Crystal & System & Theory & Remark & Result \\
\hline
hydroxylated anatase TiO2(001) surface (4.7 terminal OH/nm²) & surface Ti atom (bonded to 6 O; 1.5 Å below the adsorbate-free surface's top heavy atom) beside the adsorbed product of the step O-Ti(OMe)3* + H2O → O-Ti(OH)(OMe)2* + MeOH (earlier: Ti(OMe)4 monomer binds at O-H and loses OMe as MeOH), at a coverage of 0.78/nm² & r²SCAN on r²SCAN+rVV10 geometries & the real surface's full reconstruction is left out; the product may have lower forms & initial-state Bader charge of Ti (no core hole) 2.32 e; Bader atomic charge q(Ti) in the core-hole final state, hole charge counted 2.12 e \\
TiN(111) with a full NH adlayer extending the nitrogen sublattice & Ti atom (in Cl2Ti; bonded to 2 Cl, and to 3 N of the surface) of the adsorbed product of the step N-TiCl3* + H → N-TiCl2* + HCl (earlier: TiCl4 binds at N-H and loses Cl as HCl), at a coverage of 1.08/nm² & r²SCAN on r²SCAN+rVV10 geometries & an idealized termination; the product may have lower forms & initial-state Bader charge of Ti (no core hole) 1.96 e; Bader atomic charge q(Ti) in the core-hole final state, hole charge counted 1.61 e; adsorbate's uptake of Bader electrons in response to core ionisation (overstates the charge transfer) 1.27 \\
bare InAs(110) & Ti atom (in Cl3Ti; bonded to 3 Cl, and to As of the surface) of the adsorbed product of the step TiCl4 → TiCl3* + Cl*, coverage 0.64 per nm² & r²SCAN on r²SCAN+rVV10 geometries & the product may have lower forms; less sure, as electrons probably drifted into a level that the hole pulls down & Bader atomic charge q(Ti) in the core-hole final state, hole charge counted 1.47 e; adsorbate's uptake of Bader electrons in response to core ionisation (overstates the charge transfer) 0.96 \\